Simulation summary

Pb2MgZnSe4 (Pm) | DFT-r2SCAN | hole effective mass (harmonic mean over directions) 0.656 m₀
Ca6HfS8 (Fm-3m) | OFR2 | hole effective mass (harmonic mean over directions) 0.681 m₀
C16H12N8Se2 (P-1), 4.5 GPa | SOGGA | hole effective mass (harmonic mean over directions) 2.346 m₀
KAgC2N2 (R-3m) | WC | hole effective mass (harmonic mean over directions) 3.287 m₀
S (Cmcm), 6 GPa | r2SCAN+D3(BJ) | hole effective mass (harmonic mean over directions) 0.367 m₀
AgGaS2 (P3m1) | SCAN+rVV10 | hole effective mass (harmonic mean over directions) 0.545 m₀
Sr2MgH6 (P-3m1) | WC (remark: doubtful) | hole effective mass (harmonic mean over directions) 0.474 m₀
C17H22B10 (P-1), 4 GPa | r2SCAN+D3(BJ) (remark: doubtful) | hole effective mass (harmonic mean over directions) 2.624 m₀
RbKAgAs (P2_1/m) | DFT-PBEsol (remark: doubtful) | hole effective mass (harmonic mean over directions) 2.600 m₀
CsClF2 (P6_3/mmc) | WC (remark: doubtful) | hole effective mass (harmonic mean over directions) 4.336 m₀
KLaHf2O6 (Amm2) | BLYP | hole effective mass (harmonic mean over directions) 1.394 m₀
Li3NbO4 (I-42m) | MS1 (remark: doubtful) | hole effective mass (harmonic mean over directions) 2.220 m₀
C14H8S2 (P2_1/c), 2 GPa | optB88-vdW | hole effective mass (harmonic mean over directions) 2.076 m₀
Ga2ScAlO6 (C2/m) | DFT-PBEsol | hole effective mass (harmonic mean over directions) 1.082 m₀
C4H8Cl2N8Zn (P2_1/c), 1.5 GPa | PBEsol+D3 | hole effective mass (harmonic mean over directions) 6.060 m₀
corundum-type In2S3, [11-20], [1-100] shear strain component = +5.4% | DFT (LDA) (remark: doubtful: the gap is so narrow that the bands may be inverted) | hole effective mass (harmonic mean over directions) 0.613 m₀
LiScZr2O6 (R3) | N12-SX (remark: doubtful) | hole effective mass (harmonic mean over directions) 3.107 m₀
cubic double perovskite Sr2AlTaO6, ε_biax = +1.5% in the (110) plane | DFT-r2SCAN (remark: doubtful) | hole effective mass (harmonic mean over directions) 1.175 m₀
La2TaNbN4O2 (Pm) | DFT-PBEsol (remark: doubtful) | hole effective mass (harmonic mean over directions) 1.520 m₀
InAl2P3 (C2/m) | DFT (LDA) (remark: doubtful) | hole effective mass (harmonic mean over directions) 0.318 m₀
C7H8N4Te (P21), -3% biaxial strain in the (010) plane, other dimensions held | LAK (remark: doubtful) | hole effective mass (harmonic mean over directions) 6.469 m₀
C7H4NiO2S7 (C2/c), at 1 GPa | TASK (remark: doubtful) | hole effective mass (harmonic mean over directions) 6.226 m₀
GeCO4 (I-4) | mBJ (remark: doubtful) | hole effective mass (harmonic mean over directions) 3.640 m₀
C6H6IP (P21/m), -0.8% uniaxial strain along [010] | r2SCAN+D3(BJ) (remark: doubtful) | hole effective mass (harmonic mean over directions) 2.959 m₀